Calculations on HfZr2MoN4 (Pmmm) with DFT-LDA yield an average DOS within approximately ±0.2 eV of the Fermi level of 0.384 states/eV per atom.

Calculations on Ir2Rh2Cu (Cm) (at 10 GPa) with r2SCAN meta-GGA yield an average DOS within approximately ±0.2 eV of the Fermi level of 0.895 states/eV per atom.

Calculations on tetragonal LuZrTi<sub>2</sub>P<sub>2</sub> (I4mm, #107) with r2SCAN meta-GGA yield an average DOS within approximately ±0.2 eV of the Fermi level of 0.669 states/eV per atom.

Calculations on tetragonal Hf<sub>2</sub>RuNi (P4/mmm, #123) (on the lattice of Hf2RuRh) with DFT (PBEsol) yield an average DOS within approximately ±0.2 eV of the Fermi level of 0.720 states/eV per atom, a mean magnitude of the group velocity on the Fermi surface of 3.896 10⁵ m/s, a ħω_p (directional average) of 4.840 eV, an intraband plasma frequency ω<sub>p</sub> (E ∥ ab) of 4.437 eV, a c-axis Drude plasma frequency of 5.559 eV and an orientation-averaged ρλ product of 10.09 10⁻¹⁶ Ω m².

With DFT (PBEsol), we obtain for hexagonal Y<sub>2</sub>AgAuTe (P-6m2, #187) an average DOS within approximately ±0.2 eV of the Fermi level of 1.001 states/eV per atom, a G<sub>H</sub> of 10.89 GPa, a Hill Young's modulus E<sub>H</sub> of 31.13 GPa, a single-crystal elastic constant C11 of 106.0 GPa, a single-crystal elastic constant C12 of 86.86 GPa and a single-crystal elastic constant C13 of 51.73 GPa.

With AM05, we obtain for orthorhombic Si<sub>4</sub>CGe<sub>3</sub> (Amm2, #38) an average DOS within approximately ±0.2 eV of the Fermi level of 0.076 states/eV per atom.

Calculations on monoclinic In<sub>2</sub>Te (C2/m, #12) (-1.5% biaxial strain in the (001) plane) with DFT-LDA yield an average DOS within approximately ±0.2 eV of the Fermi level of 0.360 states/eV per atom.

Calculations on monoclinic CoGe<sub>2</sub> (C2/m, #12) with r2SCAN meta-GGA yield an average DOS within approximately ±0.2 eV of the Fermi level of 0.459 states/eV per atom, a ħω_p (directional average) of 3.803 eV, an orientation-averaged ρλ product of 14.85 10⁻¹⁶ Ω m² and an energy relative to the I4/mcm phase of -15.55 meV per atom.

With optB88-vdW, we obtain for Cu2Si (Immm) an average DOS within approximately ±0.2 eV of the Fermi level of 0.276 states/eV per atom, a mean magnitude of the group velocity on the Fermi surface of 9.132 10⁵ m/s, a ħω_p (directional average) of 7.793 eV and an orientation-averaged ρλ product of 8.449 10⁻¹⁶ Ω m².

With r2SCAN meta-GGA, we obtain for cubic NiAuTe (F-43m, #216) an average DOS within approximately ±0.2 eV of the Fermi level of 0.500 states/eV per atom and a mean magnitude of the group velocity on the Fermi surface of 6.378 10⁵ m/s.

With PBEsol+SOC, we obtain for HfAg3S4 (P-43m) an average DOS within approximately ±0.2 eV of the Fermi level of 0.793 states/eV per atom.

Calculations on tetragonal VWRh<sub>6</sub> (P4/mmm, #123) with HSEsol yield an average DOS within approximately ±0.2 eV of the Fermi level of 0.454 states/eV per atom.